Formula; Space group; Method; Remark; Highest phonon wavenumber at q = 0 (without LO–TO splitting) [cm⁻¹]
Cs₂ZnSnTe₄; I4̄2m; PET-MAD-S 1.6 (machine-learned potential); without LO-TO splitting; 197
RbKNaSb; F4̄3m; WC; without LO-TO splitting; 137
Ca₂ZnO₃; Cmc2₁; SevenNet-l3i5+D3(BJ) (machine-learned potential); without LO-TO splitting; 523
HfVS₂Se₂; C2/m; rVV10; without LO-TO splitting; 320